DFT results

formula; space group; functional; result
Mg5Ag; P-62m, no. 189; DFT (r2SCAN); number of interstitial electrons per formula unit 2.33
Ba2MnP2; Ibam, no. 72; r2SCAN+rVV10; "mh* along a 1.4 m0; c-axis hole effective mass 1.4 m0; effective hole mass parallel to b 2.8 m0"